{"formula": "W2MoTe2SSe3", "case": "isolated sheet, in-plane strain: -0.75%, biaxial", "xc": "DFT-PBE", "harmonic mean of the directional hole effective masses [mₑ]": 0.542, "strain energy [meV atom⁻¹]": 1.631, "average in-plane stress (tensile positive) [N/m]": -1.006}